Computed values

Crystal & System & Method & Cl–Si bond length of the newly formed bond in the product [Å] \\
\hline
(101) face of α-cristobalite (SiO2) bearing 4.9 chlorine atoms per square nanometer & reaction MoCl5 → MoCl4(Cl)* + Cl* (in which the surface's Si-Cl bond parts, with what it took from the surface in brackets), 1.63 nm² supercell & r2SCAN+rVV10 & 2.02 \\